Simulation summary

SiO₂ glass of ordinary density modelled by the bond-switching method, one Ar atom, at the migration bottleneck of one glass model, inside a ring with 7 Si and 7 O members, centred 2.22 Å from the nearest atom before gas insertion, tightest contact 2.62 Å from guest Ar to host O by r²SCAN+rVV10 (remark: the glass is a bond-switching model) => jump length across the barrier 5.6 Å, maximum displacement of any glass atom between the initial and final states of the hop 0.1 Å, ETS − E(shallower site) for that single hop at coarser settings 1.40 eV, single-jump Ea from the more stable side (coarser settings) 1.59 eV